Calculated properties

Compound, Space group, Theory, Formation energy [eV/atom]
FrRbAg2Po2, P-3m1, r²SCAN+rVV10, -0.59
Rb2Cu2PaSe4, C2/m, r²SCAN+rVV10, -1.19
YRh2Sn, Fm-3m, r2SCAN meta-GGA, -0.81
RhIr5, Cmmm, r2SCAN meta-GGA, -0.01
Sr2EuUO6, P21/c, r2SCAN meta-GGA, -3.40
Y8AsTe4Se3, R-3m, r²SCAN+rVV10, -1.81
Na4BiIn3S8, R-3m, r2SCAN meta-GGA, -1.03
Cs3U2NpS9, P-3m1, r²SCAN+rVV10, -1.64
CsC2N7O6, P-1, r2SCAN meta-GGA, -0.09
NaMg4Pd5, P4/mmm, r2SCAN meta-GGA, -0.59
Sr2ScPt4Al3, P-4m2, r2SCAN meta-GGA, -1.06
Li5VO4F, Cc, r²SCAN+U, -2.44
SrCo2Sn8, Cccm, r2SCAN meta-GGA, -0.11
ZrInAl2, I-4m2, r2SCAN meta-GGA, -0.41
TiGeSb, P4/nmm, r2SCAN meta-GGA, -0.45
Mg3Pd2PtGa3, P-62m, r2SCAN meta-GGA, -0.62